| formula | symmetry | system | functional | remark | result |
|---|---|---|---|---|---|
| ScAlPAs | R3m | (11-20) in-plane biaxial strain of +1%, no out-of-plane cell relaxation | r2SCAN meta-GGA | - | lowest optical phonon at the zone centre (negative if imaginary) 39.04 cm⁻¹; mean electronic relative permittivity 8.132; long-wavelength refractive index (mean over directions) 2.852 |
| ordered Cs0.5K0.5H | R3m | - | optB88-vdW | - | lowest optical phonon at the zone centre (negative if imaginary) 58.61 cm⁻¹ |
| SrCaZrPbO6 | R3 | uniaxially strained by -1.6% along [1-100] | DFT (PBEsol) | - | lowest optical phonon at the zone centre (negative if imaginary) 108.8 cm⁻¹; mean electronic relative permittivity 5.038; long-wavelength refractive index (mean over directions) 2.244 |
| Au3CuAg2 | C2/m | uniaxially strained by +3% along [010] | PET-MAD-S 1.6 (machine-learned potential) | - | lowest optical phonon at the zone centre (negative if imaginary) 57.72 cm⁻¹ |
| BAl2PAs2 | Immm | - | DFT (PBEsol) | - | lowest optical phonon at the zone centre (negative if imaginary) -472.8 cm⁻¹ |
| Pb2CdSnSe4 | R3m | uniaxially strained by +1.6% along [0001] | HSE06 hybrid DFT | - | lowest optical phonon at the zone centre (negative if imaginary) 32.48 cm⁻¹ |
| lithium hexahydridoplatinate(IV) | Fm-3m | (001) in-plane biaxial strain of +3.6%, no out-of-plane cell relaxation | r2SCAN meta-GGA | - | lowest optical phonon at the zone centre (negative if imaginary) -135.9 cm⁻¹; mean electronic relative permittivity 3.663; long-wavelength refractive index (mean over directions) 1.914; birefringence (extraordinary less ordinary index) -0.001 |
| indium vanadate | I4_1/a | - | PET-MAD-S 1.6 (machine-learned potential) | - | lowest optical phonon at the zone centre (negative if imaginary) 128.0 cm⁻¹ |
| YZrSn | P4/nmm | - | DFT (PBEsol) | - | lowest optical phonon at the zone centre (negative if imaginary) 78.45 cm⁻¹ |
| Cd2Pb2BiAs3 | C2 | - | DFT (PBEsol) | - | lowest optical phonon at the zone centre (negative if imaginary) 26.53 cm⁻¹ |
| Rb4AuBr2Cl | P2/m | - | DFT (PBEsol) | - | lowest optical phonon at the zone centre (negative if imaginary) 28.18 cm⁻¹; mean electronic relative permittivity 2.823; long-wavelength refractive index (mean over directions) 1.680 |
| Sr3Ag2Mg2P4 | P-3m1 | -2% biaxial strain in the (10-10) plane | PET-OMAD-S (machine-learned potential) | - | lowest optical phonon at the zone centre (negative if imaginary) 58.61 cm⁻¹ |
| AcKSe2 | R-3m | -1% (0001) biaxial strain | r2SCAN meta-GGA | - | lowest optical phonon at the zone centre (negative if imaginary) 86.33 cm⁻¹; mean electronic relative permittivity 4.506; long-wavelength refractive index (mean over directions) 2.123; birefringence (extraordinary less ordinary index) -0.232 |
| KO2Cl | Cmcm | - | DFT (PBEsol) | - | lowest optical phonon at the zone centre (negative if imaginary) -45.07 cm⁻¹; mean electronic relative permittivity 2.638; long-wavelength refractive index (mean over directions) 1.624 |
| Sr4Sb2O | I4mm | -1% uniaxial strain along [001] | r2SCAN meta-GGA | - | lowest optical phonon at the zone centre (negative if imaginary) 25.70 cm⁻¹; mean electronic relative permittivity 7.181; long-wavelength refractive index (mean over directions) 2.680 |
| LiLuNiSn | F-43m | +1% (001) biaxial strain | DFT-LDA | - | lowest optical phonon at the zone centre (negative if imaginary) 147.6 cm⁻¹ |
| LaY3Sb2Se2 | Pm | -1.5% (100) biaxial strain | PET-OMAD-S (machine-learned potential) | - | lowest optical phonon at the zone centre (negative if imaginary) 67.82 cm⁻¹ |
| MoSnSSe3 | P3m1 | - | optB88-vdW | - | lowest optical phonon at the zone centre (negative if imaginary) 20.15 cm⁻¹ |
| Cd3MnSe4 | R3m | - | r2SCAN meta-GGA | not the ground state | lowest optical phonon at the zone centre (negative if imaginary) 27.80 cm⁻¹ |
| CoPt3 | C2/m | (001) in-plane biaxial strain of +3.6%, no out-of-plane cell relaxation | HSE06 hybrid DFT | - | lowest optical phonon at the zone centre (negative if imaginary) 70.48 cm⁻¹ |
| Ti3MoRh2 | P4/mmm | - | DFT (PBEsol) | - | lowest optical phonon at the zone centre (negative if imaginary) 89.07 cm⁻¹; resistivity from phonons at 300 K (in the basal plane) 25.22 μΩ cm; resistivity from phonons at 300 K (along c) 41.85 μΩ cm; electron-phonon coupling constant λ 0.425; electrons' mean free path at 300 K 5.422 nm |
| W4TiC5 | P-6m2 | - | DFT (PBEsol) | - | lowest optical phonon at the zone centre (negative if imaginary) 79.41 cm⁻¹ |
| Ca3BN3 | P4/mmm | - | DFT-LDA | - | lowest optical phonon at the zone centre (negative if imaginary) 109.0 cm⁻¹ |
| bismuth oxysulfide | P-3m1 | +1% (0001) biaxial strain | PET-OMat-S (machine-learned potential) | - | lowest optical phonon at the zone centre (negative if imaginary) 62.22 cm⁻¹ |
| SrMg2P2 | P-3m1 | - | DFT (PBEsol) | - | lowest optical phonon at the zone centre (negative if imaginary) 130.3 cm⁻¹; mean lattice thermal conductivity at 300 K 6.911 W/(m K); lattice thermal conductivity across the c axis at 300 K 7.362 W/(m K); lattice thermal conductivity along the c axis at 300 K 6.008 W/(m K); mean lattice thermal conductivity at 300 K with a single isotope of each element 6.998 W/(m K) |
| Ti4PtAg | Cmmm | - | r2SCAN meta-GGA | - | lowest optical phonon at the zone centre (negative if imaginary) 81.10 cm⁻¹ |
| In3Se2S2 | C2/m | -1.5% (001) biaxial strain | r2SCAN meta-GGA | - | lowest optical phonon at the zone centre (negative if imaginary) 60.73 cm⁻¹ |
| K3AuO2 | Ibam | - | r2SCAN meta-GGA | - | lowest optical phonon at the zone centre (negative if imaginary) 56.80 cm⁻¹ |
| AuSbS2 | Pnma | - | optB88-vdW | - | lowest optical phonon at the zone centre (negative if imaginary) -51.55 cm⁻¹ |
| Ca5B3O9F | Cm | uniaxially strained by +1.5% along [010], zero transverse strain | r2SCAN meta-GGA | - | lowest optical phonon at the zone centre (negative if imaginary) 42.17 cm⁻¹; mean electronic relative permittivity 2.774; long-wavelength refractive index (mean over directions) 1.666 |
| Rb2TiCl4Br2 | I4/mmm | (001) in-plane biaxial strain of +2.4%, no out-of-plane cell relaxation | PET-OMat-S+D3(BJ) (machine-learned potential) | - | lowest optical phonon at the zone centre (negative if imaginary) 19.48 cm⁻¹ |
| Cs2KRbCa4Sb4 | I4mm | -1% uniaxial strain along [100] | DFT (PBEsol) | - | lowest optical phonon at the zone centre (negative if imaginary) 37.00 cm⁻¹; mean electronic relative permittivity 6.331; long-wavelength refractive index (mean over directions) 2.516 |